At the HSE06 level, NbTa2AsP2 in Amm2, orthorhombic (ε_[001] = -1%, uniaxial) shows a calculated energy band gap of 0.0 eV.
According to PBEsol, Pt2MoSe4Te2 in C2/m, monoclinic has a net magnetization of 0.2 μB/atom.